First-principles data

Q: What does AM05+SOC give for Mo6CoRh in Pm-3 (remark: doubtful: it includes the strain energy of another functional's geometry)?
A: The energy of mixing from Mo3Rh and Mo3Co in the Pm-3n structure is 6.026 meV/atom.